Calculated properties

* gallium nitride GaN, iron replacing gallium next to tin replacing gallium, charge +1, spin 5/2, about Cs symmetry, nucleus: Ga with 4 N at 1.94 to 1.95 Å, 3.19 Å from the atom with the most spin, mean of 2 alike: DD-PBE0 on HSE06 geometries (remark: the isotropic part lacks core polarization) ⁶⁹Ga isotropic hyperfine coupling 6.54 MHz, ⁶⁹Ga anisotropic hyperfine parameter b (A∥ = a + 2b) 1.03 MHz